a free-standing (011) film of 4 cation layers cut from polar orthorhombic (Pca21) ZrO2, polar axis c, with 3 H2O taken up on each face and 1 × (H⁺ taken off on the positive face and H⁺ added on the negative face) per 38 Å² cell
functional: r2SCAN+rVV10
remark: the same calculation in HSE06 missed its lab check; some molecules are loosely bound and turn easily; sensitive to the arrangement of H; the k-mesh can miss a band edge
ionisation energy I from bulk E_v at the surface with positive bound charge: 6.17 eV